First-principles data

thermally driven ALD of RuAl on (100)-oriented, Al-terminated RuAl with RuH2(PF3)4 pulsed first, Al(N(CH3)2)3 second and H2 third, doses: 10 Pa for 2 s then 100 Pa for 10 s then 100 Pa for 10 s, with 5 s purges / a mean-field microkinetic model on RPBE//rev-vdW-DF2 (worse than guessing on published processes) (remark: this model missed its lab check; growth from the precursor alone may be false; the cycles deposit an excess of the co-reactant's metal; the co-reactant alone keeps depositing its own metal) / net Al gain per ALD cycle at a substrate temperature of 300 °C 11 atoms/nm² / net Ru gain per ALD cycle at a substrate temperature of 300 °C 0.00 atoms/nm² / net Al gain per ALD cycle at a substrate temperature of 400 °C 39 atoms/nm² / net Ru gain per ALD cycle at a substrate temperature of 400 °C 0.00 atoms/nm²
thermal ALD of CuAl2 on Al-terminated θ-CuAl2(001) from Cu(acac)2, then AlI3, then H2, doses: 10 Pa for 2 s then 100 Pa for 10 s then 100 Pa for 10 s, with 5 s purges, acac: acetylacetonate / a mean-field microkinetic model on optB88-vdW//rev-vdW-DF2 (worse than guessing on published processes) (remark: this model missed its lab check; the precursor already loosens a ligand as it lands; the model has no sink for the precursor's carbon, so any that stays limits growth; saturation is unsure, as dense layers rebuild the surface; no growth of CuAl2; that may be false, as this functional puts deposition too far uphill) / net Al gain per ALD cycle at a substrate temperature of 400 °C -0.013 atoms/nm² / net Cu gain per ALD cycle at a substrate temperature of 400 °C -0.0054 atoms/nm²
Al3Sc thermal ALD on Al/Sc-terminated Al3Sc(111) using ScBr3 followed by AlH3(N(CH3)3), doses: 10 Pa for 2 s then 100 Pa for 10 s, with 5 s purges / a mean-field microkinetic model on rev-vdW-DF2 (worse than guessing on published processes) (remark: this model missed its lab check; saturation is unsure, as dense layers rebuild the surface; the cycles deposit an excess of the co-reactant's metal; the co-reactant alone keeps depositing its own metal; growth may be false, as a reactant would probably just condense) / net Al gain per ALD cycle at a substrate temperature of 100 °C 230000 atoms/nm² / net Sc gain per ALD cycle at a substrate temperature of 100 °C 0.00 atoms/nm² / net Al gain per ALD cycle at a substrate temperature of 200 °C 8.9e+06 atoms/nm² / net Sc gain per ALD cycle at a substrate temperature of 200 °C 0.0087 atoms/nm²
thermal-mode ALD of CoAl, step 1 Co(CO)3(NO), step 2 Al(CH3)2Cl, step 3 H2, on the CoAl(110) growth surface with both Al and Co in the terminating layer, doses: 10 Pa for 2 s then 100 Pa for 10 s then 100 Pa for 10 s, with 5 s purges / a mean-field microkinetic model on rev-vdW-DF2 (worse than guessing on published processes) (remark: this model missed its lab check; growth from the precursor alone may be false; the model has no sink for the precursor's carbon, so any that stays limits growth; saturation is unsure, as dense layers rebuild the surface; self-limited growth, with solid AlN favoured) / net Al gain per ALD cycle at a substrate temperature of 200 °C 0.36 atoms/nm² / net Co gain per ALD cycle at a substrate temperature of 200 °C 0.36 atoms/nm²
thermal ALD of Al3Ti on Al-terminated Al3Ti(110) from Ti(CH3CH(CH3)O)4, then AlH3(N(CH3)3), doses: 10 Pa for 2 s then 100 Pa for 10 s, with 5 s purges / a mean-field microkinetic model on rev-vdW-DF2 (worse than guessing on published processes) (remark: this model missed its lab check; the model has no sink for the precursor's carbon, so any that stays limits growth; saturation is unsure, as dense layers rebuild the surface; the cycles deposit an excess of the co-reactant's metal, with solid Al2O3 favoured; the co-reactant alone keeps depositing its own metal) / net Al gain per ALD cycle at a substrate temperature of 400 °C 1.1e+07 atoms/nm² / net Ti gain per ALD cycle at a substrate temperature of 400 °C 0.00 atoms/nm²
TiAl growth by thermal ALD from TiBr4 followed by Al(CH3)2Cl and finally H2 on a γ-TiAl(110) substrate with Al termination, doses: 10 Pa for 2 s then 100 Pa for 10 s then 100 Pa for 10 s, with 5 s purges / a mean-field microkinetic model on rev-vdW-DF2 (worse than guessing on published processes) (remark: this model missed its lab check; saturation is unsure, as dense layers rebuild the surface; no growth of TiAl, with solid C favoured; that may be false, as this functional puts deposition too far uphill; the co-reactant alone keeps depositing its own metal; not yet steady) / net Al gain per ALD cycle at a substrate temperature of 300 °C 0.56 atoms/nm² / net Ti gain per ALD cycle at a substrate temperature of 300 °C 0.00 atoms/nm²
thermal ALD of IrAl on Al/Ir-terminated IrAl(110) from IrCp(CO)2, then AlH3(N(CH3)3), doses: 10 Pa for 2 s then 100 Pa for 10 s, with 5 s purges / a mean-field microkinetic model on rev-vdW-DF2 (worse than guessing on published processes) (remark: this model missed its lab check; the model has no sink for the precursor's carbon, so any that stays limits growth; by-products leave only because the model's crowding weakens their binding; the cycles deposit an excess of the co-reactant's metal, with solid AlN favoured; the co-reactant alone keeps depositing its own metal) / net Al gain per ALD cycle at a substrate temperature of 100 °C 1.8 atoms/nm² / net Ir gain per ALD cycle at a substrate temperature of 100 °C 0.15 atoms/nm²
thermal ALD of RhAl on Al/Rh-terminated RhAl(110) from Rh(Me-amd)(CO)2, then AlCl3, then H2, doses: 10 Pa for 2 s then 100 Pa for 10 s then 100 Pa for 10 s, with 5 s purges, Me-amd: N,N'-dimethylacetamidinate / a mean-field microkinetic model on r2SCAN+rVV10//rev-vdW-DF2 (worse than guessing on published processes) (remark: this model missed its lab check; growth from the precursor alone may be false; the precursor already loosens a ligand as it lands; the model has no sink for the precursor's carbon, so any that stays limits growth; unlimited, CVD-like growth from an endless supply of gas, off the film's composition, with solid C favoured) / net Al gain per ALD cycle at a substrate temperature of 400 °C 1.4 atoms/nm² / net Rh gain per ALD cycle at a substrate temperature of 400 °C 120000 atoms/nm²
thermal ALD of Al3Ta on Al-terminated Al3Ta(110) from Ta((CH3)3CN)(N(CH3)2)3, then Al(N(CH3)2)3, then H2, doses: 10 Pa for 2 s then 100 Pa for 10 s then 100 Pa for 10 s, with 5 s purges / a mean-field microkinetic model on RPBE//rev-vdW-DF2 (worse than guessing on published processes) (remark: this model missed its lab check; growth from the precursor alone may be false; the model has no sink for the precursor's carbon, so any that stays limits growth; saturation is unsure, as dense layers rebuild the surface; no growth of Al3Ta, with solid AlN favoured; that may be false, as this functional puts deposition too far uphill) / net Al gain per ALD cycle at a substrate temperature of 100 °C 0.00 atoms/nm² / net Ta gain per ALD cycle at a substrate temperature of 100 °C 0.00 atoms/nm²
thermal ALD of NiAl on Al/Ni-terminated NiAl(110) from Ni(tmeda)Cl2, then Al(C2H5)3, doses: 10 Pa for 2 s then 100 Pa for 10 s, with 5 s purges, tmeda: tetramethylethylenediamine / a mean-field microkinetic model on rev-vdW-DF2 (worse than guessing on published processes) (remark: this model missed its lab check; the model has no sink for the precursor's carbon, so any that stays limits growth; the cycles deposit an excess of the co-reactant's metal, with solid AlN favoured; the co-reactant alone keeps depositing its own metal) / net Al gain per ALD cycle at a substrate temperature of 400 °C 1.1 atoms/nm² / net Ni gain per ALD cycle at a substrate temperature of 400 °C 0.00 atoms/nm²